## NaAg2InCl6 (R3, No. 146)
HSE06 results
E_f: -1.1 eV atom⁻¹

## Sc4Ni6SnGe3 (Pm, No. 6)
MACE-MPA-0 (machine-learned potential) results
E_f: -0.6 eV atom⁻¹

## Zr3VN4 (Pm-3m, No. 221)
r2SCAN results
remark: not the ground state
E_f: -1.8 eV atom⁻¹

## Cd4Zn3S7 (Imm2, No. 44)
PET-MAD-S 1.6 (machine-learned potential) results
E_f: -0.9 eV atom⁻¹

## imiterite (Ag2HgS2) (P21/c)
PBEsol+D3(BJ) results
remark: doubtful: it includes the strain energy of another functional's geometry
E_f: -0.1 eV atom⁻¹

## BaCaNi4Ge2 (P-6m2, No. 187)
r2SCAN+rVV10 results
remark: doubtful: it includes the strain energy of another functional's geometry
E_f: -0.4 eV atom⁻¹

## Hf4CrN4 (I4/m)
r2SCAN results
remark: doubtful
E_f: -1.5 eV atom⁻¹

## Sc4FeAl3 (P4/mmm, No. 123)
HSE06 results
remark: doubtful: it includes the strain energy of another functional's geometry
E_f: -0.3 eV atom⁻¹

## BaPdS2 (Cmcm, No. 63)
PET-OMat-S+D3(BJ) (machine-learned potential) results
E_f: -1.3 eV atom⁻¹

## Ba2Sr2HfTiS8 (Amm2)
MS-PBEl results
remark: doubtful: it includes the strain energy of another functional's geometry
E_f: -1.9 eV atom⁻¹

## HfNbSn (I4/mmm)
r2SCAN+SOC results
remark: doubtful: it includes the strain energy of another functional's geometry
E_f: -0.4 eV atom⁻¹

## MgZn7SeTe7 (Pmm2)
PBEsol results
E_f: -0.5 eV atom⁻¹

## Mg5VRh6 (Cmmm, No. 65)
rev-vdW-DF2 results
remark: doubtful: it includes the strain energy of another functional's geometry
E_f: -0.5 eV atom⁻¹

## AuCuIn (I4/mmm, No. 139)
rMS-RPBEl results
remark: doubtful: it includes the strain energy of another functional's geometry
E_f: -0.1 eV atom⁻¹

## Ta2NiGe (P21/m, No. 11)
r2SCAN results
E_f: -0.3 eV atom⁻¹

## BaNbRhO6 (P312, No. 149)
r2SCAN results
E_f: -2.1 eV atom⁻¹

## Ni2CuS6 (C2/m)
rVV10 results
E_f: -0.3 eV atom⁻¹

## TaNb2Mo8 (C2/m)
r2SCAN+rVV10 results
remark: doubtful: it includes the strain energy of another functional's geometry
E_f: -0.1 eV atom⁻¹

## Sc2Co3Ga (P63/mmc, No. 194)
SOGGA results
E_f: -0.5 eV atom⁻¹

## Sc2Pt3Sn (P-3m1, No. 164)
r2SCAN results
E_f: -1.1 eV atom⁻¹

## In2Po5 (C2/m, No. 12), isolated sheet, 1-layer slab
LDA results
E_f: 0.0 eV atom⁻¹

## La2Pd2Au3 (C2/m, No. 12)
SOGGA results
E_f: -0.7 eV atom⁻¹

## Pd6CuZn2 (Fmmm, No. 69)
vdW-DF-cx results
remark: doubtful: it includes the strain energy of another functional's geometry
E_f: -0.3 eV atom⁻¹

## Co2CuAl2 (I4/mmm, No. 139)
r2SCAN results
remark: doubtful: it includes the strain energy of another functional's geometry
E_f: -0.3 eV atom⁻¹